Simulation summary

Calculations on V5Mn6Ga in Immm with r2SCAN yield a formation enthalpy of -0.3 eV per atom.
With r2SCAN, we obtain for SrAgIn3 in I4mm a formation enthalpy of -0.4 eV per atom.
Calculations on delafossite AgRhO2 with r2SCAN yield a formation enthalpy of -0.7 eV per atom.
With r2SCAN, we obtain for HfZrP2 in P63mc a formation enthalpy of -1.5 eV per atom.